Simulation summary

Task: estimate the SCAN result for intermetallic IrCoAl2 (space group P4/mmm, tetragonal) (+2% biaxial strain in the (001) plane).
Answer: magnetic moment per atom 0.11 μB/atom

Q: What does GGA-PBEsol give for the barium bismuth oxide Ba4BiO6 (space group R-3c, rhombohedral) (+2.4% biaxial strain in the (10-10) plane, other dimensions held)?
A: The calculated bandgap is 0.00 eV.

Task: estimate the mBEEF result for intermetallic Hf2MnOs3 (space group R-3m, rhombohedral).
Answer: magnetic moment per atom 0.39 μB/atom

Q: What does r²SCAN give for intermetallic Ti2Mo2Ru (space group I4/mmm, tetragonal)?
A: The calculated bandgap is 0.00 eV.

Q: What does TM give for the radium cadmium phosphide RaCd2P2 (space group P-3m1, trigonal)?
A: The direction-averaged hole mass mh (harmonic mean) is 0.170 m₀.

Q: What does MACE-MPA-0 (machine-learned potential) give for the barium iron platinum oxide Ba2FePtO6 (space group Fm-3m, cubic) (-0.8% biaxial strain in the (110) plane)?
A: The energy difference ΔE with respect to the unstrained lattice is 1.447 meV/atom and the mean in-plane stress (negative in compression) is -2.181 GPa.

Q: What does PET-OMAD-S (machine-learned potential) give for intermetallic LaPt2Ga2 (space group P4/nmm, tetragonal)?
A: The arithmetic mean of the Voigt and Reuss shear moduli is 18.33 GPa, the Young's modulus (Voigt–Reuss–Hill average) is 52.36 GPa, the elastic stiffness constant C11 is 140.3 GPa, the elastic stiffness constant C12 is 100.0 GPa, the elastic stiffness constant C13 is 114.9 GPa and the elastic stiffness constant C33 is 160.7 GPa.

Q: What does PBEsol+D3(BJ) give for AgGaCl3Br (space group P1) (remark: doubtful)?
A: The direction-averaged hole mass mh (harmonic mean) is 2.924 m₀.

Q: What does PET-OMat-S (machine-learned potential) give for intermetallic Sc2IrCo (space group P4/mmm, tetragonal) (P4/mmm order with 67% unlike pairs)?
A: The cell volume per atom is 16.2 Å³ per atom.

Q: What does B3LYP give for the magnesium selenide MgSe (space group R-3m, rhombohedral)?
A: The calculated bandgap is 3.77 eV.
In experiments on MgSe (zinc blende, F-43m), the band gap is 4.05 eV (300 K).

Task: estimate the ωB97X result for BiTlSTe (space group R3m, rhombohedral) (on the lattice of KBiSTe).
Answer: calculated smallest direct gap 4.765 eV

Task: estimate the BLYP result for intermetallic Sc4IrCo (space group P4/mmm, tetragonal).
Answer: electron spin polarization in an energy window around EF 6.50 % and maximum spin magnetic moment on a single atom 0.614 μB